Rh₇Zn (Fm3̄m) by hybrid DFT (HSE06) → lowest Γ-point phonon frequency excluding acoustic modes (imaginary reported as negative) 118.0 cm⁻¹
C₄Br₄S₃ (P1̄) by r2SCAN+D3(BJ) → lowest Γ-point phonon frequency excluding acoustic modes (imaginary reported as negative) 21.90 cm⁻¹
ZrSc₂Ti₃Sn₃ (Amm2) by DFT-PBEsol → lowest Γ-point phonon frequency excluding acoustic modes (imaginary reported as negative) 95.05 cm⁻¹
Sb3GaN4 (P3m1), on the lattice of In3GaN4 by DFT (r2SCAN) → lowest Γ-point phonon frequency excluding acoustic modes (imaginary reported as negative) -172.2 cm⁻¹
LiCa₅Cd₅Sn (Imm2) by MACE-MPA-0 (machine-learned potential) → lowest Γ-point phonon frequency excluding acoustic modes (imaginary reported as negative) 24.29 cm⁻¹
Co₃Rh₅ (P4/mmm) by MACE-MPA-0 (machine-learned potential) → lowest Γ-point phonon frequency excluding acoustic modes (imaginary reported as negative) 77.32 cm⁻¹
Na₂Se₅ (C2/m) by WC → lowest Γ-point phonon frequency excluding acoustic modes (imaginary reported as negative) 18.18 cm⁻¹
Sm₃InO (Pm3̄m) by MACE-MPA-0 (machine-learned potential) → lowest Γ-point phonon frequency excluding acoustic modes (imaginary reported as negative) 84.10 cm⁻¹
Ca₃W₂O₇ (I4/mmm) by CHGNet 0.3.0 (machine-learned potential) → lowest Γ-point phonon frequency excluding acoustic modes (imaginary reported as negative) -189.0 cm⁻¹
Ni₅PdAl₂ (I4/mmm) by DFT-PBEsol → lowest Γ-point phonon frequency excluding acoustic modes (imaginary reported as negative) 102.2 cm⁻¹
HgCdSTe (R3m), +1% equibiaxial strain in (0001) by PET-OMat-S (machine-learned potential) → lowest Γ-point phonon frequency excluding acoustic modes (imaginary reported as negative) 19.68 cm⁻¹
Nb₂WTa₅ (Imm2) by MACE-MPA-0 (machine-learned potential) → lowest Γ-point phonon frequency excluding acoustic modes (imaginary reported as negative) 70.24 cm⁻¹
RbTlSc₂Se₄ (P6̄m2) by DFT-PBEsol → lowest Γ-point phonon frequency excluding acoustic modes (imaginary reported as negative) 41.92 cm⁻¹, mean electronic dielectric constant ε∞ 8.293, direction-averaged n(0) 2.880
CdCu₂I₄ (I4̄2m) by MACE-MPA-0+D3(BJ) (machine-learned potential) → lowest Γ-point phonon frequency excluding acoustic modes (imaginary reported as negative) 40.03 cm⁻¹
VPdGa (P6₃/mmc) by PET-OMat-S (machine-learned potential) (remark: not the ground state) → lowest Γ-point phonon frequency excluding acoustic modes (imaginary reported as negative) 54.84 cm⁻¹
TiPdNi2Ge2 (P4mm) by DFT-PBEsol → lowest Γ-point phonon frequency excluding acoustic modes (imaginary reported as negative) 83.06 cm⁻¹